Pt<sub>3</sub>SnZrSe<sub>10</sub> (space group P3m1); LDA; volume 21.2 Å³ per atom
TlOCl (space group Pmmn); r2SCAN+D3(BJ); lattice parameter a 3.686 Å; unit-cell parameter b 4.208 Å; lattice parameter c 8.158 Å; density 6.715 g/cm^3; average nearest-neighbor distance 2.346 Å; mean bond length at the Tl site for 6-fold coordination 2.385 Å
GaZr<sub>5</sub> (space group P4/mmm); MACE-MPA-0 (machine-learned potential); arithmetic mean of the Voigt and Reuss shear moduli 23.68 GPa; Hill-averaged Young's modulus 65.60 GPa; elastic constant C<sub>11</sub> 137.6 GPa; elastic constant C<sub>12</sub> 54.64 GPa; elastic constant C<sub>13</sub> 92.42 GPa; elastic constant C<sub>33</sub> 105.7 GPa
YLaMg (space group I4mm), +3.38% shear, axes [110] and [001]; r2SCAN; average nearest-neighbor distance 3.344 Å; shortest center-to-vertex distance in the Mg coordination polyhedron 3.230 Å; longest Mg bond length in the first coordination shell 4.001 Å
AlInPd<sub>2</sub> (space group P4/mmm); PBEsol; elastic constant C<sub>33</sub> 188.3 GPa; elastic constant C<sub>44</sub> 60.30 GPa; isotropically averaged Drude plasma energy 7.291 eV; in-plane Drude plasma frequency 7.593 eV; ω<sub>p</sub> ∥ c 6.645 eV; mean ρ<sub>0</sub> × λ over crystal directions 9.427 10⁻¹⁶ Ω m²
Cu<sub>8</sub>Ge (space group I4/mmm); SevenNet-0 (machine-learned potential); bulk modulus B<sub>0</sub> 133 GPa
Hf<sub>2</sub>N<sub>2</sub>Se (space group P6<sub>3</sub>/mmc), at the lattice parameters of Hf<sub>2</sub>N<sub>2</sub>S; HISS; calculated bandgap energy 1.89 eV
ZnMgS<sub>2</sub> (space group Pmc2<sub>1</sub>); r2SCAN; volume 21.1 Å³ per atom
SnMg<sub>2</sub>SrSi (space group I4mm); r2SCAN; arithmetic mean of the Voigt and Reuss shear moduli 31.55 GPa; Hill-averaged Young's modulus 77.72 GPa; elastic constant C<sub>11</sub> 97.97 GPa; elastic constant C<sub>12</sub> 16.71 GPa; elastic constant C<sub>13</sub> 27.66 GPa; elastic constant C<sub>33</sub> 95.27 GPa
AuMgCsSe<sub>2</sub> (space group Cmme); r2SCAN+SOC; heat of formation -1.14 eV atom⁻¹
AlGa<sub>2</sub>P<sub>2</sub>As (space group I-4m2), P = 4 GPa; WC; volume 20.5 Å³ per atom
SnBa<sub>2</sub>Ge (space group Amm2), (001)-plane biaxial strain: +2.25%; r2SCAN; volume 37.7 Å³ per atom
Al<sub>4</sub>In<sub>3</sub>P<sub>3</sub>As<sub>4</sub> (space group R3m); r2SCAN; harmonic average of the effective mass of holes over crystal directions 0.264 m_e
AlTi<sub>2</sub>Si (space group P4/mmm); RPA@r2SCAN; heat of formation -0.46 eV atom⁻¹
Ga<sub>2</sub>In<sub>3</sub>As<sub>4</sub>Sb (space group R3m); optPBE-vdW; volume 29.0 Å³ per atom
ZnTlInSnP4 (space group I-4); PBEsol (remark: doubtful: the gap is so narrow that the bands may be inverted); harmonic average of the effective mass of holes over crystal directions 0.061 m_e
Al7P5As2 (space group R3m); r2SCAN; lowest optical-branch frequency at the BZ center (negative for an imaginary mode) 52.17 cm-1; average ε<sub>∞</sub> 7.564; orientationally averaged refractive index in the long-wavelength limit 2.750; refractive index difference n<sub>e</sub> − n<sub>o</sub> -0.001
Pb3Ge7 (space group R3m); r2SCAN (remark: without LO-TO splitting); highest phonon wavenumber at q = 0 (without LO–TO splitting) 286 cm-1
CuBaSi<sub>2</sub> (space group R-3m); r2SCAN; ab-plane electron-phonon resistivity at 300 K 30.10 micro-ohm cm; ρ<sub>c</sub> (phonon-limited, 300 K) 55.72 micro-ohm cm; electron-phonon coupling constant λ 0.484; electron mean free path (EMFP) at 300 K 6.633 nm
Ti<sub>2</sub>Nb<sub>2</sub>TaN<sub>5</sub> (space group P3m1); SevenNet-l3i5 (machine-learned potential); elastic constant C<sub>44</sub> 107.7 GPa; Hill-averaged Poisson ratio 0.270; v<sub>L</sub> (polycrystal) 7.553 km/s; speed of sound (shear waves, polycrystal) 4.238 km/s; Debye temperature derived from elastic moduli 638.0 K
CuRh<sub>2</sub>W (space group I4/mmm); LDA; heat of formation -0.15 eV atom⁻¹
TiSiC<sub>2</sub> (space group P-4m2), ε = +2% along [001], all other strain components zero; r2SCAN; average nearest-neighbor distance 1.959 Å; shortest center-to-vertex distance in the C coordination polyhedron 1.915 Å; longest C bond length in the first coordination shell 2.054 Å
HgCd<sub>5</sub>S<sub>2</sub>Te<sub>4</sub> (space group P3m1); PET-OMat-S (machine-learned potential); heat of formation -0.43 eV atom⁻¹
WMo<sub>2</sub>Ti<sub>3</sub>B<sub>6</sub> (space group C2); HISS; DOS near E<sub>F</sub> (about ±0.4 eV) 0.156 states/eV per atom